Simulation summary

formula & symmetry & system & method & remark & result & observed \\
\hline
trigonal Ag1 In3 La6 Te14 & P3 & - & DFT-r2SCAN & - & cell volume per atom 33.7 A^3/atom & - \\
monoclinic O4 Sc3 & P2/c & - & DFT-r2SCAN & - & ρ_calc 3.88 g/cm^3; atomization energy per atom 6.88 eV atom⁻¹; electronic DOS g(EF) 0.318 per eV per atom & - \\
La2TeI2 & R-3m & - & r2SCAN+rVV10 & - & ρ_calc 5.67 g/cm^3; energy relative to competing phases -5 meV per atom; atomization energy per atom 4.51 eV atom⁻¹; electronic DOS g(EF) 0.50 per eV per atom & - \\
orthorhombic Li2 O3 Si1 & Cmc2_1 & - & DFT-r2SCAN & - & volumetric lattice heat capacity CV/V at 298 K from r2SCAN harmonic phonons 2.76 MJ/(m³·K) & - \\
HfTiO4 & P-1 & - & r2SCANh & - & calculated energy band gap 4.60 eV & HfTiO4 (orthorhombic, Pbcn): optical gap 3.42 eV (film, as deposited, indirect allowed transition, XPS Hf:Ti 0.48:0.52, optical absorption) \\
Sr4Hf3O10 & I4/mmm & - & r2SCAN+rVV10 & - & cell volume per atom 14.4 A^3/atom & - \\
(SF3)(BF4) & P213 & (100) surface & r2SCAN+rVV10 & - & VBM depth below vacuum 9.25 eV & - \\
LaGaGeH & P3m1 & - & DFT-r2SCAN & - & cell volume per atom 18.1 A^3/atom & - \\
orthorhombic Dy1 Hf3 Ir2 & Pmc2_1 & - & DFT-r2SCAN & - & plasma frequency anisotropy ωp,mid/ωp,max along the principal axes 0.76; solar absorptivity of a planar surface 50 %; luminous transmittance in daylight (10 nm film) 26 %; plasmonic quality factor −ε1/ε2 at 800 nm 0.00; optical reflectivity at a wavelength of 800 nm 47 %; absolute reflectance anisotropy between polarizations at 800 nm 5 points & - \\
LiThRh2 & P4/mmm & - & DFT-PBEsol & - & bulk modulus B0 130 GPa & - \\
tetragonal Ba2 K1 N11 Si2 V4 & P4bm & (101) surface plane & DFT-r2SCAN & may be polar & surface energy per unit area 1.51 J m⁻² & - \\
monoclinic Bi1 La2 O12 V3 & C2/c & - & DFT-r2SCAN & - & cell volume per atom 13.2 A^3/atom & - \\